FeSb (space group P6_3/mmc) (AFM, alternating (10-10) planes) was studied in DFT-r2SCAN, where its density of electronic states g(E) within roughly 0.4 eV on either side of the Fermi level equals 0.666 states/eV per atom and its maximum spin magnetic moment on a single atom equals 2.317 μB. Mg14AlGa (space group Amm2) (+4.5% shear strain between [100] and [001]) was studied in DFT-r2SCAN, where its density of electronic states g(E) within roughly 0.4 eV on either side of the Fermi level equals 0.355 states/eV per atom.